Simulation summary

| Compound | Symmetry | Case | Functional | Remark | Hole mass (harmonic mean over directions) [m_e] |
|---|---|---|---|---|---|
| KCaCO3F | P-6m2 | -2% biaxial strain in the (0001) plane | DFT-r2SCAN | doubtful | 1.394 |
| monoclinic Ge3Si3N8 | C2, no. 5 | -1.6% (001) biaxial strain | DFT-PBEsol | doubtful | 1.267 |